Computed values

crystal	space group	system	theory	remark	formation energy per atom [eV/atom]	experiment
Zr4Se5S3	P1, no. 1	-	r2SCAN+D3(BJ)	-	-1.61	-
In2SeS	P2_1/m, no. 11	nanosheet, 1L	DFT-LDA	doubtful: it includes the strain energy of another functional's geometry	-0.40	-
LiGeNbO5	Pnma, no. 62	-	SevenNet-l3i5 (machine-learned potential)	-	-2.18	-
InAl2P3	P3m1	-	DFT (PBEsol)	-	-0.44	-
ZrHfSi2O8	I-4, no. 82	-	DFT-LDA	doubtful: it includes the strain energy of another functional's geometry	-3.47	-
Sn4CuPd3	P-3m1, no. 164	-	DFT (PBEsol)	doubtful: it includes the strain energy of another functional's geometry	-0.42	-
L12 AuCu3	-	-	DFT (PBE)	-	-0.04	formation enthalpy = -26.8 kJ/mol (L12)
GeSi2N4	P21/m	-	WC	doubtful: it includes the strain energy of another functional's geometry	-0.80	-
Sn2AsBr	Pmn2_1, no. 31	-	DFT-LDA	doubtful: it includes the strain energy of another functional's geometry	-0.39	-
Al4SbAs3	P-43m, no. 215	-	MACE-MPA-0+D3(BJ) (machine-learned potential)	-	-0.32	-
Zn3CdTe4	Pm, no. 6	-	PET-OMAD-S (machine-learned potential)	-	-0.39	-
BiSbSTe2	-	nanosheet	PET-MAD-S 1.6 (machine-learned potential)	-	-0.26	-